Calculated properties

Compound & System & Theory & Bader partial charge on the reacting Ru atom in the transition-state structure [e] & Bader partial charge on the reacting C atom in the transition-state structure [e] & Bader partial charge on the reacting H atom in the transition-state structure [e] \\
\hline
Ru (0001), bare & reaction Hf(OtBu)4 → C16H35HfO4* + H* (by C-H scission; Hf(OtBu)4 = tetrakis(tert-butoxo)hafnium) at a full inhibitor layer of butanal (bound by butanal → C4H7O* + ½ H2; 3.8 per nm²), less one molecule per cell,, 1.57 nm² cell & r2SCAN+rVV10 & 0.06 & -0.17 & -0.01 \\